Computed values

compound; system; method; remark; result
the gas-phase ligand exchange RhCl(CO)2 + BH3 → RhH(CO)2 + BH2Cl; -; PBE0-D3(BJ)//ωB97X-D3(BJ); not checked against measurements; molar reaction enthalpy Δ_rH at T = 298 K -16.6 kJ mol⁻¹
addition reaction RuOF4 + CH3OH → Ru(CH3O)(OH)F4 in the gas phase; -; r2SCAN-D4//ωB97X-D3(BJ); "not checked against measurements; spin-contaminated"; molar reaction enthalpy Δ_rH at T = 298 K -53.0 kJ mol⁻¹
gas-phase reaction Al(CH3CH(CH3)O)(CH3)2 + Si(NH2)(OSiH3)3 → Al(NHSi(OSiH3)3)(CH3)2 + CH3CH(CH3)OH; "second reactant: a molecular model of an amino group on oxide; surface modeled: silicon oxynitride"; r2SCAN-D4//ωB97X-D3(BJ); "not checked against measurements; the pair has a much lower bound form, so the molecule may stay on the site instead; the new group bends back onto the metal, which a surface may not allow"; molar reaction enthalpy Δ_rH at T = 298 K 26.5 kJ mol⁻¹
the gas-phase addition MoO2Cl2 + SiH4 → MoH(O)(SiH3O)Cl2; -; r2SCAN-D4//ωB97X-D3(BJ); not checked against measurements; molar reaction enthalpy Δ_rH at T = 298 K -28.4 kJ mol⁻¹
gas-phase reaction CH3CH2SH + Si(NH2)(OSiH3)3 → NH3 + Si(OSiH3)3(SCH2CH3); "second reactant: a molecular model of an amino group on oxide; surface modeled: silicon oxynitride"; r2SCAN-D4//ωB97X-D3(BJ); not checked against measurements; molar reaction enthalpy Δ_rH at T = 298 K 7.3 kJ mol⁻¹
gas-phase reaction Ni(PF3)4 → Ni(PF3)3 + PF3; -; optB88-vdW//PBE0-D3(BJ); the same calculation in ωB97M-V missed its lab check; enthalpy change for the reaction at 298 K 133.2 kJ mol⁻¹
reaction of SiH(CH3)3 with Si2H6 to form CH3SiH(CH3)SiH3 and SiH3CH3 in the gas phase; -; CCSD(T)//ωB97X-D3(BJ); not checked against measurements; molar reaction enthalpy Δ_rH at T = 298 K 7.1 kJ mol⁻¹
the gas-phase reaction Al(NEtMe)3 + HF → AlF(NEtMe)2 + HNEtMe; -; r2SCAN-D4//PBE0-D3(BJ); not checked against measurements; ΔH(298 K) of reaction -111.6 kJ mol⁻¹
the gas-phase reaction WCl6 → WCl5 + Cl; -; optB88-vdW//PBE0-D3(BJ); spin-orbit coupling is treated only roughly; enthalpy change for the reaction at 298 K 254.7 kJ mol⁻¹
gas-phase reaction CH2CO → CH2 + CO; -; CCSD(T)//PBE0-D3(BJ); not checked against measurements; enthalpy change for the reaction at 298 K 319.5 kJ mol⁻¹
Al(N(CH3)2)3 + SiH4 → Al(N(CH3)2)2(SiH3) + HN(CH3)2 (silylation, gas phase); -; r2SCAN-D4//ωB97X-D3(BJ); not checked against measurements; molar reaction enthalpy Δ_rH at T = 298 K 72.9 kJ mol⁻¹
MoCl3 + CH3Cl abstraction channel of the gas-phase MoCl4 + CH3 reaction; -; PBE0-D3(BJ)//ωB97X-D3(BJ); the same calculation in ωB97M-V missed its lab check on transition metals' reaction enthalpies; molar reaction enthalpy Δ_rH at T = 298 K -16.4 kJ mol⁻¹
gas-phase formation of TiCl3I and SiH2ClI from TiCl4 and SiH2I2 via ligand exchange; -; r2SCAN-D4//ωB97X-D3(BJ); not checked against measurements; molar reaction enthalpy Δ_rH at T = 298 K -3.3 kJ mol⁻¹
the gas-phase protolysis Al(CH3CH(CH3)O)(CH3)2 + HCl → Al(CH3CH(CH3)O)(CH3)Cl + CH4; -; PBE0-D3(BJ)//ωB97X-D3(BJ); -; molar reaction enthalpy Δ_rH at T = 298 K -167.0 kJ mol⁻¹
the gas-phase reaction Si(NEtMe)(OMe)3 → Si(NHMe)(OMe)3 + C2H4; -; ωB97M-V//PBE0-D3(BJ); not checked against measurements; "ΔH(298 K) of reaction 78.9 kJ mol⁻¹; G(products) − G(reactants) at 298 K and 1 bar 27 kJ mol⁻¹; G(products) − G(reactants) at 500 K and 1 bar -9 kJ mol⁻¹; G(products) − G(reactants) at 700 K and 1 bar -45 kJ mol⁻¹"
gas-phase reaction Ti(CH3CH(CH3)O)4 → Ti(CH3CH(CH2)O)(CH3CH(CH3)O)2 + CH3CH(CH3)OH; -; optB88-vdW//PBE0-D3(BJ); not checked against measurements; enthalpy change for the reaction at 298 K 227.0 kJ mol⁻¹
MoO2I + SiCl3I abstraction channel of the gas-phase MoO2I2 + SiCl3 reaction; -; PW6B95-D3(BJ)//ωB97X-D3(BJ); the same calculation in ωB97M-V missed its lab check on transition metals' reaction enthalpies; molar reaction enthalpy Δ_rH at T = 298 K -17.4 kJ mol⁻¹
gas-phase reaction Ir(Me-amd)(cod) + NH3 → Ir(NH2)(cod) + HMe-amd; Me-amd: N,N'-dimethylacetamidinato, cod: 1,5-cyclooctadiene; CCSD(T)//PBE0-D3(BJ); "not checked against measurements; a species has a lower, rearranged form"; ΔH(298 K) of reaction 160.3 kJ mol⁻¹
gas-phase reaction TeH(iBu) → TeH2 + Me2C=CH2; -; PBE0-D3(BJ); not checked against measurements; "ΔH(298 K) of reaction 84.4 kJ mol⁻¹; ΔrS(298 K, 1 bar) 150 J/(mol K)"
gas-phase reaction AlH2(SiMe3) → AlH + SiHMe3; -; ωB97M-V//PBE0-D3(BJ); not checked against measurements; "ΔH(298 K) of reaction 84.7 kJ mol⁻¹; G(products) − G(reactants) at 298 K and 1 bar 51 kJ mol⁻¹; G(products) − G(reactants) at 500 K and 1 bar 28 kJ mol⁻¹; G(products) − G(reactants) at 700 K and 1 bar 4 kJ mol⁻¹"
gas-phase reaction Pd(iPr-amd)2 + H2O → Pd(OH)(iPr-amd) + HiPr-amd; iPr-amd: N,N'-diisopropylacetamidinato; r2SCAN-D4//PBE0-D3(BJ); not checked against measurements; ΔH(298 K) of reaction 99.6 kJ mol⁻¹
the gas-phase reaction Si(CH3)3(N(CH3)2) → Si(CH2)(CH3)(N(CH3)2) + CH4; -; ωB97M-V//PBE0-D3(BJ); not checked against measurements; enthalpy change for the reaction at 298 K 201.3 kJ mol⁻¹
the gas-phase reaction CH3CHCHCCH → CH3CCCCH + H2; -; ωB97M-V//PBE0-D3(BJ); not checked against measurements; enthalpy change for the reaction at 298 K 168.6 kJ mol⁻¹
addition reaction WO2Cl2 + Si2H6 → W(SiH3O)2Cl2 in the gas phase; -; CCSD(T)//ωB97X-D3(BJ); "not checked against measurements; strong spin-orbit coupling is left out"; molar reaction enthalpy Δ_rH at T = 298 K -45.9 kJ mol⁻¹